First-principles data

We ran r2SCAN+rVV10 on C3H8ClNO2 [No. 14] and found that its average Bader volume of C is 7.2 Å3, its average Bader volume of H is 4.8 Å3, its average Bader volume of O is 15.8 Å3, its average Bader volume of N is 12.2 Å3 and its average Bader volume of Cl is 33.3 Å3. We ran r2SCAN meta-GGA on the Sc-Au-In compound ScAu6In [No. 12] and found that its average Bader volume of Sc is 10.2 Å3, its average Bader volume of Au is 19.9 Å3 and its average Bader volume of In is 15.7 Å3. We ran r2SCAN+rVV10 on C6H8Cl2N2Pd [No. 13] and found that its average Bader volume of N is 11.5 Å3, its average Bader volume of H is 5.2 Å3, its average Bader volume of Pd is 17.1 Å3, its average Bader volume of C is 10.6 Å3 and its average Bader volume of Cl is 31.2 Å3. When bismuth magnesium tantalum oxide (BiMgTaO5) [No. 14] is calculated with r2SCAN meta-GGA, the average Bader volume of Bi is 20.8 Å3, the average Bader volume of Mg is 4.8 Å3, the average Bader volume of Ta is 11.9 Å3 and the average Bader volume of O is 16.6 Å3. When Ca2ZnWO6 [C2/m] is calculated with r2SCAN meta-GGA, the average Bader volume of Ca is 11.8 Å3, the average Bader volume of Zn is 8.4 Å3, the average Bader volume of W is 8.4 Å3 and the average Bader volume of O is 12.8 Å3. We ran r2SCAN+rVV10 on Na2BiCl6 [C2/m] and found that its average Bader volume of Na is 9.2 Å3, its average Bader volume of Bi is 18.1 Å3 and its average Bader volume of Cl is 33.6 Å3. We ran r2SCAN meta-GGA on the Pt-Ga-Al compound Pt4GaAl [No. 63] and found that its average Bader volume of Pt is 18.5 Å3, its average Bader volume of Ga is 10.5 Å3 and its average Bader volume of Al is 5.0 Å3. We ran r2SCAN meta-GGA on the Mn-Cu-Zn compound Mn2CuZn6 [No. 191] and found that its average Bader volume of Mn is 12.9 Å3, its average Bader volume of Cu is 13.7 Å3 and its average Bader volume of Zn is 14.2 Å3. When hafnium gold carbide (Hf4AuC3) [No. 194] is calculated with r2SCAN meta-GGA, the average Bader volume of Hf is 12.0 Å3, the average Bader volume of Au is 25.7 Å3 and the average Bader volume of C is 14.0 Å3. We ran r2SCAN+rVV10 on barium zinc tin nitride (Ba2ZnSnN) [No. 11] and found that its average Bader volume of Ba is 29.1 Å3, its average Bader volume of Zn is 20.9 Å3, its average Bader volume of Sn is 46.3 Å3 and its average Bader volume of N is 18.6 Å3. When the Ir-Pt-Zn-Ga compound IrPtZnGa [No. 216] is calculated with r2SCAN meta-GGA, the average Bader volume of Ir is 18.3 Å3, the average Bader volume of Pt is 18.0 Å3, the average Bader volume of Zn is 9.6 Å3 and the average Bader volume of Ga is 10.1 Å3. We ran r2SCAN+U on cobalt iron fluoride (CoFe2F8) [No. 121] and found that its average Bader volume of Co is 9.5 Å3, its average Bader volume of Fe is 7.2 Å3 and its average Bader volume of F is 12.2 Å3. We ran r2SCAN meta-GGA on the Sr-Ag-Zn compound Sr3Ag2Zn9 [No. 71] and found that its average Bader volume of Sr is 18.8 Å3, its average Bader volume of Ag is 22.8 Å3 and its average Bader volume of Zn is 20.1 Å3. When lanthanum platinum silicide (La3PtSi3) [No. 44] is calculated with r2SCAN meta-GGA, the average Bader volume of La is 24.1 Å3, the average Bader volume of Pt is 26.7 Å3 and the average Bader volume of Si is 24.2 Å3. When palladium iridium oxide (PdIrO4) [No. 10] is calculated with r2SCAN meta-GGA, the average Bader volume of Pd is 11.3 Å3, the average Bader volume of Ir is 11.7 Å3 and the average Bader volume of O is 10.2 Å3. We ran r2SCAN meta-GGA on sodium lithium lead oxide (Na3LiPb2O6) [No. 12] and found that its average Bader volume of Na is 8.0 Å3, its average Bader volume of Li is 3.4 Å3, its average Bader volume of Pb is 13.9 Å3 and its average Bader volume of O is 15.7 Å3. When sodium thallium indium iodide (NaTlIn2I8) [No. 119] is calculated with r2SCAN+rVV10, the average Bader volume of Na is 11.7 Å3, the average Bader volume of Tl is 31.3 Å3, the average Bader volume of In is 21.8 Å3 and the average Bader volume of I is 54.4 Å3. When yttrium scandium telluride (Y2ScTe3) [No. 71] is calculated with r2SCAN+rVV10, the average Bader volume of Y is 17.1 Å3, the average Bader volume of Sc is 13.1 Å3 and the average Bader volume of Te is 39.7 Å3. When the Y-Zr-Ag compound YZr2Ag [No. 99] is calculated with r2SCAN meta-GGA, the average Bader volume of Y is 19.6 Å3, the average Bader volume of Zr is 23.8 Å3 and the average Bader volume of Ag is 26.6 Å3. We ran r2SCAN meta-GGA on the Mn-Fe-Ni compound Mn2FeNi [No. 119] and found that its average Bader volume of Mn is 11.6 Å3, its average Bader volume of Fe is 12.3 Å3 and its average Bader volume of Ni is 13.3 Å3. We ran r2SCAN+U on barium chromium hafnium oxide (Ba2CrHfO6) [No. 139] and found that its average Bader volume of Ba is 20.7 Å3, its average Bader volume of Cr is 6.9 Å3, its average Bader volume of Hf is 9.8 Å3 and its average Bader volume of O is 12.3 Å3. We ran r2SCAN meta-GGA on high-temperature monoclinic BiPO4 and found that its average Bader volume of Bi is 17.9 Å3, its average Bader volume of P is 2.8 Å3 and its average Bader volume of O is 15.2 Å3. We ran r2SCAN meta-GGA on the Ca-Y-Rh-Pd compound CaYRhPd [No. 99] and found that its average Bader volume of Ca is 13.5 Å3, its average Bader volume of Y is 14.6 Å3, its average Bader volume of Rh is 27.3 Å3 and its average Bader volume of Pd is 27.5 Å3. When the La-Pt-Ga compound LaPt2Ga2 [No. 139] is calculated with r2SCAN meta-GGA, the average Bader volume of La is 21.4 Å3, the average Bader volume of Pt is 24.8 Å3 and the average Bader volume of Ga is 14.1 Å3. When K2TiI4Cl2 [No. 12] is calculated with r2SCAN+rVV10, the average Bader volume of K is 23.0 Å3, the average Bader volume of Ti is 9.6 Å3, the average Bader volume of I is 47.1 Å3 and the average Bader volume of Cl is 31.2 Å3. When the V-Pt-Au compound V4Pt5Au [No. 123] is calculated with r2SCAN meta-GGA, the average Bader volume of V is 9.7 Å3, the average Bader volume of Pt is 18.2 Å3 and the average Bader volume of Au is 16.9 Å3. We ran r2SCAN meta-GGA on ScIr3Ge7 [R-3c] and found that its average Bader volume of Sc is 11.7 Å3, its average Bader volume of Ir is 21.2 Å3 and its average Bader volume of Ge is 15.1 Å3. When NiSb(PO4)2 [No. 11] is calculated with r2SCAN+U, the average Bader volume of Ni is 9.6 Å3, the average Bader volume of Sb is 12.7 Å3, the average Bader volume of P is 2.8 Å3 and the average Bader volume of O is 14.5 Å3. We ran r2SCAN meta-GGA on the Mg-Nb-Co-Ir compound MgNbCoIr [No. 216] and found that its average Bader volume of Mg is 4.9 Å3, its average Bader volume of Nb is 13.6 Å3, its average Bader volume of Co is 15.3 Å3 and its average Bader volume of Ir is 25.6 Å3. We ran r2SCAN meta-GGA on La2IrIn [Cmcm] and found that its average Bader volume of La is 24.7 Å3, its average Bader volume of Ir is 31.8 Å3 and its average Bader volume of In is 35.0 Å3. When the La-Au-In compound La2AuIn8 [No. 123] is calculated with r2SCAN meta-GGA, the average Bader volume of La is 23.6 Å3, the average Bader volume of Au is 25.8 Å3 and the average Bader volume of In is 26.9 Å3. We ran r2SCAN meta-GGA on the Mg-Pt-Al compound MgPtAl4 [No. 63] and found that its average Bader volume of Mg is 6.7 Å3, its average Bader volume of Pt is 38.0 Å3 and its average Bader volume of Al is 15.2 Å3.